Crystal; Space group; System; Functional; Remark; Result; experiment
orthorhombic Ti₂O₂N; Immm; -; r2SCAN meta-GGA; -; mean atomic volume 10.7 Å³ per atom; -
monoclinic mercuric sulfide; C2/c; temperature: 900, bands: hse06, carriers: electrons, doping: 19; AMSET without the carriers' screening of phonons (r²SCAN's bands fitted to HSE06's, with spin-orbit coupling); -; "electron mobility at 900 K (AMSET) 10 cm² V⁻¹ s⁻¹; electron drift mobility along the second-best axis at T = 900 K from AMSET 8 cm² V⁻¹ s⁻¹; polar optical phonon (POP) fraction of intrinsic electron scattering at 900 K 97 %; polar optical phonon scattering rate of electrons in the pure crystal at 900 K 375.1 per ps; AMSET-calculated mobility at 900 K for an electron concentration of 10¹⁹ cm⁻³ 9 cm² V⁻¹ s⁻¹; electron conductivity σn at 900 K (10¹⁹ electrons/cm³, AMSET) 15 S/cm"; -
orthorhombic CaAu; Cmcm; -; r2SCAN meta-GGA; -; "ωp,mid/ωp,max (principal values) 0.74; flat-surface absorptance averaged over the solar spectrum 39 %; daylight transmittance at a film thickness of 10 nm 52 %; negative of the ratio of the real to the imaginary part of the permittivity at 633 nm 0.85; reflectance (633 nm) 62 %; 633 nm reflectivity contrast between light polarizations 24 points"; -
rhombohedral BiCuSn₂Se₄; R3m; -; r2SCAN meta-GGA; -; E_f -0.34 eV/atom; -
rhombohedral NaAg₃Sc₄S₈; R3m; -; r2SCAN meta-GGA; -; E_f -1.57 eV/atom; -
monoclinic Ca₂(O₂)F₂ (111̄) surface; C2/m; -; r²SCAN+rVV10; may be polar; specific surface energy 0.73 J/m^2; -
BeB2C2; Pbcn; -; HSE06 hybrid DFT; -; computed VBM–CBM gap 2.17 eV; -
chalcopyrite ZnGeAs2; I-42d; temperature: 300; r²SCAN+rVV10; -; "phonon thermal conductivity κph in the direction where it is highest, from the Boltzmann equation with r2SCAN at 300 K 21.21 W m⁻¹ K⁻¹; average lattice thermal conductivity κL at 300 K without isotope scattering (Boltzmann transport equation, r2SCAN) 21.16 W m⁻¹ K⁻¹; relative weight of four-phonon processes in the scattering of heat-conducting phonons at 300 K (r2SCAN Boltzmann transport) 8.8 %; phonon mean free path at 50% cumulative lattice thermal conductivity at 300 K (BTE, r2SCAN) 238.6 nm; κL along a at 300 K (BTE, r2SCAN) 20.23 W m⁻¹ K⁻¹; b-axis κl at T = 300 K obtained by solving the BTE with the r²SCAN functional 20.23 W m⁻¹ K⁻¹"; thermal conductivity 0.11 W/(cm K) (300 K)
orthorhombic magnesium germanium nitride; Pna2₁; -; r2SCAN meta-GGA; -; "shear modulus G 92 GPa; Young's modulus (Y) 232 GPa"; -
tetragonal ZnIn₂₂SnO₃₂; P4̄2m; -; r²SCAN+rVV10; -; B0 146 GPa; -
InPaO3; Pm-3m; (211) surface; r2SCAN meta-GGA; -; specific surface energy 0.63 J/m^2; -
Al2S3; Imm2; temperature: 300; r2SCAN meta-GGA; -; "phonon thermal conductivity κph in the direction where it is highest, from the Boltzmann equation with r2SCAN at 300 K 28.66 W m⁻¹ K⁻¹; average lattice thermal conductivity κL at 300 K without isotope scattering (Boltzmann transport equation, r2SCAN) 18.63 W m⁻¹ K⁻¹; relative weight of four-phonon processes in the scattering of heat-conducting phonons at 300 K (r2SCAN Boltzmann transport) 12.6 %; phonon mean free path at 50% cumulative lattice thermal conductivity at 300 K (BTE, r2SCAN) 58.2 nm; κL along a at 300 K (BTE, r2SCAN) 28.66 W m⁻¹ K⁻¹; b-axis κl at T = 300 K obtained by solving the BTE with the r²SCAN functional 14.54 W m⁻¹ K⁻¹"; -